Simulation summary

Y4InN3 (P63/mmc, #194)
functional: DFT-r2SCAN
volume: 17.9 Å³ per atom

La3InTe6 (Pnnm, #58)
functional: DFT-r2SCAN
net magnetic moment: 0.00 μB per atom

wurtzite-derived BeSiN2
functional: evGW0
calculated band gap: 7.60 eV

In7GaO12 (C2/c)
functional: a search for hops corrected in HSE06 (with a learned potential, which alone relaxed some or all structures)
remark: here with no correction for the supercell's size
migration barrier for O by vacancies along the easiest path, by HSE06: 0.99 eV